formula, space group, system, method, remark, result
AlGa3P4, P-43m, "Ta substituting for Ga (TaGa), ordered alloy", r²SCAN with HSE06 band edges, such peaks were too low in GaN, emission maximum assuming radiative electron capture by a center of charge +1 1.16 eV
MgSe4Zn3, P-43m, "Ge substituting for Mg (GeMg), ordered alloy", r²SCAN with HSE06 band edges, such peaks were too low in GaN, emission maximum assuming radiative electron capture by a center of charge +2 0.84 eV
cubic ceria, -, Re substituting for Ce (ReCe), r²SCAN with HSE06 band edges, such peaks were too low in GaN, vertical emission energy for radiative hole capture by the +2 state 1.60 eV
CdMg3Te4, P-43m, "Sn substituting for Cd (SnCd), ordered alloy", r²SCAN+rVV10 with HSE06 band edges, such peaks were too low in GaN, emission maximum assuming radiative electron capture by a center of charge +1 1.15 eV
MgZnO2, Pmc21, "Sn on Mg's site, an ordered alloy", r²SCAN with HSE06 band edges, an unsure finite-size correction; a charge may not be stable; such peaks were too low in GaN, vertical emission energy for radiative hole capture by the +1 state 2.00 eV
magnesium aluminate spinel, -, P substituting for O (PO), r²SCAN with HSE06 band edges, such peaks were too low in GaN; this method missed its lab check on levels, vertical emission energy for radiative hole capture by the -1 state 2.98 eV
rhombohedral YOF, R-3m, Co on Y's site, r²SCAN with HSE06 band edges, such peaks were too low in GaN; this method missed its lab check on levels, emission maximum assuming radiative electron capture by a center of charge 0 2.45 eV
boron nitride, F-43m, Pd substituting for B (PdB), r²SCAN with HSE06 band edges, such peaks were too low in GaN, vertical emission energy for radiative hole capture by the -1 state 3.06 eV
Al7InN8, Cm, "Re substituting for Al (ReAl), atomically ordered alloy, substitution at the 4b Wyckoff site, 4 neighbouring N atoms, average site–N distance 1.90 Å", r²SCAN with HSE06 band edges, such peaks were too low in GaN, vertical emission energy for radiative hole capture by the +1 state 1.65 eV
2H-molybdenum diselenide, -, Co interstitial (Co_i), r²SCAN+rVV10 with HSE06 band edges, a lower state may be missing; a charge may not be stable; such peaks were too low in GaN, vertical emission energy for radiative hole capture by the 0 state 0.58 eV
rhombohedral LaAlO3, R-3c, Re on Al's site, r²SCAN with HSE06 band edges, such peaks were too low in GaN, emission maximum assuming radiative electron capture by a center of charge +2 2.10 eV
Ge4Se3S, P-1, "In on Ge's site, an ordered alloy, on the 2i site with 1 S + 2 Se neighbours at a mean 2.53 Å", r²SCAN+rVV10 with HSE06 band edges, such peaks were too low in GaN; this method missed its lab check on levels, emission maximum assuming radiative electron capture by a center of charge 0 0.74 eV